Computed values

Q: What does DFT (LDA) give for RbCuBr3 (010) (space group Pbcn, No. 60) (t_film = 12.2 Å) (remark: not the ground state; doubtful: it includes the strain energy of another functional's geometry)?
A: The surface energy is 0.2 J m-2.

Q: What does MACE-MPA-0 (machine-learned potential) give for the (100) surface of NbWSi4 (space group C2/m) (8.0 Å film)?
A: The surface energy is 2.0 J m-2.

Q: What does WC give for the (101) surface of Ta2Si (space group I4/mcm) (9.8 Å film) (remark: doubtful: it includes the strain energy of another functional's geometry)?
A: The surface energy is 2.8 J m-2.

Task: estimate the DFT (r2SCAN) result for RbCd4As3 (11-20) (space group R-3m, No. 166) (t_film = 11.2 Å) (remark: doubtful: it includes the strain energy of another functional's geometry).
Answer: surface energy 0.4 J m-2

Task: estimate the DFT-PBE result for MgZr2TiBi2 (100) (space group Immm, No. 71) (t_film = 6.3 Å) (remark: doubtful: the cell's symmetry or starting geometry may have kept it from a lower structure).
Answer: surface energy 0.9 J m-2

Task: estimate the DFT-PBEsol result for magnesium metavanadate (110) (space group C2/m, No. 12) (t_film = 6.5 Å).
Answer: surface energy 0.5 J m-2

Q: What does DFT (LDA) give for Ti2CN (110) (space group P4/mmm, No. 123) (t_film = 6.4 Å) (remark: doubtful: it includes the strain energy of another functional's geometry)?
A: The surface energy is 2.0 J m-2.

Q: What does DFT (LDA) give for the (001) surface of Al2Cu (space group P2/m) (6.6 Å film) (remark: doubtful: it includes the strain energy of another functional's geometry)?
A: The surface energy is 1.2 J m-2.